Simulation summary

Within r²SCAN, monoclinic BaCaCo₂O₈ (space group C2) is found to have a mean atomic volume of 13.7 Å³/atom. Cs2NaP (space group P63/mmc) (on the lattice of Rb2NaP) was studied in SevenNet-0 (machine-learned potential), where its bulk modulus equals 21 GPa. Within SevenNet-l3i5 (machine-learned potential), tetragonal ErIrSi₃ (space group I4mm) (+0.8% uniaxial strain along [001]) is found to have a mean atomic volume of 17.2 Å³/atom. orthorhombic WPt₂Co (space group Cmcm) (at 4 GPa) was studied in PBEsol, where its d_max from W to its first coordination shell equals 2.790 angstrom and its dilatation ΔV/V equals -1.266 %.